Ca6HfO8 in Fm-3m / HSE06 / lattice thermal conductivity along a at 600 K by the Boltzmann equation in HSE06: 3.43 W/(m K) / lattice thermal conductivity along b at 600 K by the Boltzmann equation in HSE06: 3.43 W/(m K) / lattice thermal conductivity along c at 600 K by the Boltzmann equation in HSE06: 3.43 W/(m K) / free path beyond which half of the heat is carried at 600 K by the Boltzmann equation in HSE06: 21.2 nm / mean lattice thermal conductivity with one isotope of each element at 600 K by the Boltzmann equation in HSE06: 3.44 W/(m K) / share of the heat-carrying phonons' scattering that is by four-phonon collisions at 600 K by the Boltzmann equation in HSE06: 8.2 %